{"compound": "Rb3TlLa2In2O8", "space_group": "C2/m", "method": "MACE-MPA-0 (machine-learned potential)", "remark": "doubtful: the cell and its end members may not have kept one structure", "energy of mixing from Rb2LaInO4 and Tl2LaInO4 in the P2/m structure [meV/atom]": 6.611}
{"compound": "monoclinic RbTlLaInO₄", "space_group": "P2/m, monoclinic", "method": "HSE", "energy of mixing from Rb2LaInO4 and Tl2LaInO4 in the P2/m structure [meV/atom]": 1.361}